Simulation summary

r2SCAN ΔSCF on r2SCAN+rVV10 geometries run on fluorinated m-HfO₂(001) with 7.6 bridging F/nm², surface Hf atom (bonded to 4 O and 2 F, and to O of the adsorbate; 1.1 Å below the adsorbate-free surface's top heavy atom) beside intact adsorbed N2O, coverage 0.95 × 10¹⁴ cm⁻² (remark: its lab check passed, but had no case like this; one of several forms of this termination; the surface is metastable, as it has a lower form; its calibration, in a metal, may not carry over; less sure for a transition metal in a compound) finished: Hf 4f7/2 binding energy (referenced to the vacuum level of the adsorbate-free surface, calibrated to one measured line) = 22.76 eV